Computed values

crystal & symmetry & system & functional & result \\
\hline
theta-Al$_{2}$O$_{3}$ & - & nitrogen–silicon complex (NO–SiAl), charge +1, spin 1/2, on the Al site with 4 O at a mean 1.77 Å and the O site with 3 Al at a mean 1.79 Å, about C1 symmetry, nucleus: N with 1 Si at 1.72 Å and 2 Al at 1.86 to 1.97 Å, part of the defect and with the most spin & HSE06 hybrid DFT & site-projected net spin of p character (PAW sphere) 0.542 electrons \\
wurtzite AlN & P6$_{3}$mc & hafnium–oxygen complex (HfAl–ON), charge +1, spin 1/2, about C1 symmetry, nucleus: N with 4 Al at 1.88 to 1.90 Å, 3.61 Å from the atom with the most spin & DD-PBE0 on HSE06 geometries & ¹⁴N isotropic hyperfine coupling constant 25.3 MHz; ¹⁴N anisotropic hyperfine constant b (A∥ = a + 2b) 2.07 MHz; Voronoi spin population of the atom 0.057 electrons \\